DFT results

Compound  Symmetry  Case  Functional  Remark  Total magnetic moment per cell [μ_B]  max. atomic spin moment ms [μ_B]
orthorhombic ZnGeN2  Pna21  Nb substituting for Zn, 1 in 8  DFT-r2SCAN  doubtful: the moment doesn't fit the electron count, so bands are partly filled on this k-mesh  2.037  1.394
Cd₇Se₂Te₅  R3m  point defect Au_{Cd} (site 4 of 7), 1 out of 21  DFT-PBEsol  doubtful: the moment doesn't fit the electron count, so bands are partly filled on this k-mesh  0.535  0.077
wadsleyite (Mg₂SiO₄)  -  point defect B_{Si}, 1 out of 4  r2SCAN-L  -  1  0.555
wolframite-type ZnWO₄  -  point defect Pd_{Zn}, 1 out of 4  DFT-PBEsol  -  2  1.144
scandium gallium aluminum nitride Sc₂GaAlN₄  I-4  neutral point defect Nᵢ, 32-atom simulation cell  GAM  -  1  0.259
PtNi3O6  R3  neutral Cu interstitial, 40-atom cell  DFT-PBEsol  doubtful: the cell isn't fully relaxed  1  1.214
hafnium zirconium chromium nitride HfZr₂CrN₄  I-4m2  neutral point defect Zr_{Hf}, 32-atom simulation cell  HSE03  -  13.46  3.084
Mn2Fe4Pt3Ni3  P4mm  Cu substituting for Ni (site 3 of 3), 8.33% Cu  DFT-PBEsol  doubtful: differences from other cells or methods may come from unequal k-meshes, smearings or other settings  82.66  3.333
AlSeI  C2/m  point defect S_{I}, 1 out of 12  r2SCAN+D3(BJ)-ATM  doubtful  0.276  0.063
InPbClI2  -  Te substituting for I in a sheet, 25% Te  DFT-PBEsol  doubtful  0.334  0.079
double perovskite Sc₂MnNiO₆  -  neutral point defect V_{Mn}, 40-atom simulation cell  DFT-r2SCAN  not the ground state  13  2.755
wolframite-type MgMoO₄  -  point defect P_{O} (next to 1 Mg and 2 Mo), doped with 12.5% phosphorus  DFT-r2SCAN  -  1  0.761